| crystal | space group | case | functional | remark | result |
|---|---|---|---|---|---|
| Ca2Ru | Fm-3m | - | SCAN | doubtful: it includes the strain energy of another functional's geometry | formation energy from the elements 0.4 eV per atom |
| A15 IrMo3 | - | at 2.5 gigapascals | r2SCAN meta-GGA | - | density of states N(E) averaged over approximately EF ± 0.2 eV 1.027 states/eV per atom |